Simulation summary

- unsaturated bond on a Si atom bonded to three N atoms, close to the interface of Si₃N₄ on the polar faces of GaN, 1.0 Å into the amorphous Si3N4 from interface 2, the N face, (000-1), of GaN against Si3N4, total charge 0, reaction: Si-H + HF → Si-F + H2: RPBE (remark: one path at one site in one model; not checked against measurements) initial-state energy relative to the isolated neutral passivated site and gas-phase HF 0.07 eV, transition state (TS) energy with the non-interacting neutral passivated defect and HF gas molecule as the reference 1.95 eV, energy of the reaction end point, taking the isolated charge-neutral passivated site plus HF(g) as zero 0.44 eV, ΔE of reaction, isolated reactants to isolated products -1.09 eV
- silicon dangling bond with two O back-bonds and one Si back-bond near the SiO₂/Si(110) interface, 1.4 Å into the amorphous SiO2 from interface 1, total charge 0, reaction: Si-H + HF → Si-F + H2: RPBE (remark: one path at one site in one model; not checked against measurements) initial-state energy relative to the isolated neutral passivated site and gas-phase HF 0.09 eV, transition state (TS) energy with the non-interacting neutral passivated defect and HF gas molecule as the reference 1.57 eV, ΔE of reaction, isolated reactants to isolated products -1.18 eV